{"compound": "Br5In2K3", "space_group": "I4/mmm, no. 139", "system": "-1.2% biaxial strain in the (100) plane", "method": "DFT (PBEsol)", "volume per atom [Å³ per atom]": 34.3}
{"compound": "Sn8GePb7", "space_group": "P-4", "system": "at 0.5 GPa", "method": "r2SCAN meta-GGA", "volume per atom [Å³ per atom]": 36.9}
{"compound": "Cs3FO4Se", "space_group": "I4/mcm, no. 140", "method": "DFT (PBEsol)", "volume per atom [Å³ per atom]": 21.8}
{"compound": "I3Np", "space_group": "P63/m, no. 176", "method": "HSE06 hybrid DFT", "volume per atom [Å³ per atom]": 38.7}